With AM05, we obtain for the lanthanum scandium oxide La$_5$ScO$_9$ (P3m1, no. 156) an energy of formation of -3.43 eV/atom.

Calculations on BiSb$_3$Se$_2$Te$_4$ (Imm2, no. 44) with BLYP (remark: doubtful: it includes the strain energy of another functional's geometry) yield an energy of formation of 0.13 eV/atom.

With DFT-PBEsol, we obtain for the hafnium tantalum niobium nitride HfTa$_2$Nb$_4$N$_7$ (C2/m, no. 12) (remark: doubtful: it includes the strain energy of another functional's geometry) an energy of formation of -1.28 eV/atom.

Calculations on In$_6$MnSi$_2$O$_9$ (Fm-3m, no. 225) with PBE+U yield an energy of formation of -1.94 eV/atom.

Calculations on shandite Ni$_3$Pb$_2$S$_2$ with DFT-r2SCAN yield an energy of formation of -0.39 eV/atom.

Calculations on Na$_2$Ba$_6$TaBiO$_{12}$ (R-3, no. 148) with DFT (LDA) yield an energy of formation of -2.74 eV/atom.

With DFT-PBE, we obtain for the scandium manganese antimonide Sc$_3$Mn$_2$Sb$_3$ (P6$_3$/mcm, no. 193) an energy of formation of -0.46 eV/atom.

With DFT-r2SCAN, we obtain for ordered Sn$_{0.5}$Ge$_{0.5}$ (P6$_3$/mmc, no. 194) (remark: doubtful: it includes the strain energy of another functional's geometry) an energy of formation of 0.30 eV/atom.

With DFT-PBE, we obtain for Cd4SSeTe2 (Pm) an energy of formation of -0.51 eV/atom.

Calculations on the cobalt nickel silicide Co$_2$NiSi$_6$ (Immm, no. 71) with DFT-r2SCAN (remark: doubtful: it includes the strain energy of another functional's geometry) yield an energy of formation of -0.43 eV/atom.

Calculations on titanium carbide (TiC) (P6$_3$/mmc, no. 194) with DFT-r2SCAN (remark: doubtful: it includes the strain energy of another functional's geometry) yield an energy of formation of -0.78 eV/atom. In experiments on TiC (Fm-3m), the formation enthalpy is -184.1 kJ/mol (298.15 K, oxygen bomb calorimetry).

Calculations on GaAl$_2$BN$_4$ (Pmm2, no. 25) with MACE-MPA-0 (machine-learned potential) yield an energy of formation of -0.94 eV/atom.